clean Ta(110) surface, C atom (in C6H18N3Ti; bonded to 3 H and N; C-N 1.44 Å) of the adsorbed product of the step Ti(NMe2)4 → Ti(NMe2)3* + NMe2*, coverage 0.81 × 10¹⁴ cm⁻²; r2SCAN ΔSCF on r2SCAN+rVV10 geometries (remark: not checked against measurements; the product may have lower forms); initial-state part of the C 1s shift (relative to C bonded to 3 H and N in gaseous Ti(NMe2)4, a mean over 8 such atoms, after adding the adsorbate-free surface's work function) 1.50 eV
clean Cu(111) surface, C atom (in a molecule with no bond to the surface; bonded to H, N and C; one of 2 alike) of intact adsorbed pyrrole, coverage 1.14 × 10¹⁴ cm⁻²; r2SCAN ΔSCF on r2SCAN+rVV10 geometries (remark: not checked against measurements); initial-state part of the C 1s shift (relative to C bonded to H, N and C in gaseous pyrrole, after adding the adsorbate-free surface's work function) 2.08 eV
clean Al(111) surface, C atom (in C6H18HfN3; bonded to 3 H and N; one of 6 alike) of the adsorbed product of the step Hf(NMe2)4 → Hf(NMe2)3* + NMe2*, coverage 0.91 × 10¹⁴ cm⁻²; r2SCAN ΔSCF on r2SCAN+rVV10 geometries (remark: not checked against measurements; the product may have lower forms); initial-state part of the C 1s shift (relative to C bonded to 3 H and N in gaseous Hf(NMe2)4, a mean over 8 such atoms, after adding the adsorbate-free surface's work function) 0.87 eV
a-HfO2 (6.7 OH/nm²), C atom (bonded to H, 2 C and Zr; one of 5 alike) of intact adsorbed ZrCp(NMe2)3, coverage 0.84 × 10¹⁴ cm⁻²; r2SCAN ΔSCF on r2SCAN+rVV10 geometries (remark: not checked against measurements; one small patch, and a learned potential made the glass; a bond of the surface opens); initial-state part of the C 1s shift (relative to C bonded to H, 2 C and Zr in gaseous ZrCp(NMe2)3) 0.26 eV
4H-SiC (#186), Al atom occupying a Si lattice site adjacent to a H interstitial, 4H polytype, charge 0, on the Si site with 4 C at 1.88 to 1.89 Å, atom: C with 1 H at 1.10 Å and 3 Si at 1.88 to 1.89 Å, 1.1 Å from the defect; r2SCAN ΔSCF (remark: such values missed their lab check); initial-state part of the C 1s shift (relative to the same site in the perfect crystal) 0.56 eV; final-state (screening) part of the C 1s shift (relative to the same site in the perfect crystal) 0.09 eV